Simulation summary

Crystal	Symmetry	expt.	Method	Result
Mg$_{3}$(PO$_{4}$)$_{2}$·22H$_{2}$O	P$\bar{1}$	refractive index = 1.461 (at 589 nm, least principal value)	r2SCAN+rVV10 shifted to the HSE06 gap	n(0) 1.47; ε$_{inf}$ 2.16; real part of the complex refractive index at 589 nm 1.48; Δn(λ → ∞) 0.017; birefringence value (Δn) at λ = 589 nm 0.017; Abbe number 86
VTe$_{4}$	P4/mcc	-	r2SCAN+rVV10 shifted to the HSE06 gap	n(0) 5.55; ε$_{inf}$ 30.8; real part of the complex refractive index at 589 nm 4.83; Δn(λ → ∞) 2.709; birefringence value (Δn) at λ = 589 nm 1.372; absorption threshold for vertical transitions at α = 1 μm⁻¹ 0.64 eV
RbCuWS$_{4}$	P2$_{1}$/m	-	r2SCAN+rVV10 shifted to the HSE06 gap	n(0) 2.38; ε$_{inf}$ 5.66; real part of the complex refractive index at 589 nm 2.61; Δn(λ → ∞) 0.277; birefringence value (Δn) at λ = 589 nm 0.358; absorption threshold for vertical transitions at α = 1 μm⁻¹ 2.68 eV
PrGdCu$_{2}$O$_{2}$Se$_{2}$	P4mm	-	r2SCAN shifted to the HSE06 gap	n(0) 2.61; ε$_{inf}$ 6.79; real part of the complex refractive index at 589 nm 2.80; Δn(λ → ∞) 0.098; birefringence value (Δn) at λ = 589 nm 0.149; absorption threshold for vertical transitions at α = 1 μm⁻¹ 2.51 eV
CaPdO$_{3}$	P2$_{1}$/m	-	r2SCAN shifted to the HSE06 gap	n(0) 2.65; ε$_{inf}$ 7.02; real part of the complex refractive index at 589 nm 2.93; Δn(λ → ∞) 0.230; birefringence value (Δn) at λ = 589 nm 0.243; absorption threshold for vertical transitions at α = 1 μm⁻¹ 2.28 eV
C$_{38}$H$_{8}$F$_{20}$Mo$_{2}$N$_{2}$O$_{8}$	P$\bar{1}$	-	r2SCAN+rVV10 shifted to the HSE06 gap	n(0) 1.92; ε$_{inf}$ 3.70; real part of the complex refractive index at 589 nm 2.32; Δn(λ → ∞) 0.369; birefringence value (Δn) at λ = 589 nm 0.989; absorption threshold for vertical transitions at α = 1 μm⁻¹ 1.96 eV
Cd(VO)$_{2}$(PO$_{4}$)$_{2}$	Fdd2	-	r2SCAN+U shifted to the HSE06 gap	n(0) 1.95; ε$_{inf}$ 3.80; real part of the complex refractive index at 589 nm 2.00; Δn(λ → ∞) 0.176; birefringence value (Δn) at λ = 589 nm 0.196; Abbe number 28
NaCoScCl$_{6}$	P$\bar{3}$1c	-	r2SCAN+U shifted to the HSE06 gap	n(0) 1.78; ε$_{inf}$ 3.17; real part of the complex refractive index at 589 nm 1.82; Δn(λ → ∞) 0.034; birefringence value (Δn) at λ = 589 nm 0.038; Abbe number 31
TaVO$_{4}$	I4$_{1}$md	-	r2SCAN+U shifted to the HSE06 gap	n(0) 2.24; ε$_{inf}$ 5.03; real part of the complex refractive index at 589 nm 2.35; Δn(λ → ∞) 0.032; birefringence value (Δn) at λ = 589 nm 0.002; Abbe number 11
Li3NpPu2Te6	C2/m	-	r2SCAN+rVV10 shifted to the HSE06 gap	n(0) 2.80; ε$_{inf}$ 7.84; real part of the complex refractive index at 589 nm 3.29; Δn(λ → ∞) 0.285; birefringence value (Δn) at λ = 589 nm 0.648; absorption threshold for vertical transitions at α = 1 μm⁻¹ 1.78 eV
Fr$_{3}$Co$_{2}$F$_{7}$	I4/mmm	-	r2SCAN+U shifted to the HSE06 gap	n(0) 1.63; ε$_{inf}$ 2.66; real part of the complex refractive index at 589 nm 1.64; Δn(λ → ∞) 0.003; birefringence value (Δn) at λ = 589 nm 0.003; Abbe number 70
K2ThW3O12	R-3m	-	r2SCAN shifted to the HSE06 gap	n(0) 2.07; ε$_{inf}$ 4.27; real part of the complex refractive index at 589 nm 2.15; Δn(λ → ∞) 0.037; birefringence value (Δn) at λ = 589 nm 0.035; Abbe number 17